Calculated properties

r2SCAN+rVV10 gives the reaction O-H* + RuO4 → O-RuO3(OH)* on alpha-cristobalite SiO2(101) with 4.9 surface hydroxyls per nm² present as single silanols (1.63 nm² cell) a H-O distance at the transition state (a bond that the reaction forms) of 1.10 Å, a Ru-O distance at the transition state (a bond that the reaction forms) of 2.28 Å, a O-H distance at the transition state (a bond that the reaction breaks) of 1.36 Å, a lower bound on the transition state's imaginary frequency of 820 cm-1 and a zero-point correction to the transition-state energy (relative to the separated reactants) of -0.08 eV.